DFT results

| compound | case | functional | remark | reaction energy for filling the oxygen vacancy with ½F₂ (charge state 0 → +1, Fermi level at the CBM, negative if favorable) [eV] | reaction energy for filling the oxygen vacancy with ½F₂ (charge state +2 → +1, Fermi level at the CBM, negative if favorable) [eV] |
|---|---|---|---|---|---|
| substitutional F at the O site in low-density amorphous InGaZnO₄ (ρ = 5.53 g/cm³) | at an O site originally bonded to Zn at 1.82 Å, Ga at 1.90 Å, In at 2.21 Å, In at 2.49 Å | r²SCAN | a learned potential made the glass; not checked against measurements; one site in one model | -4.22 | -4.20 |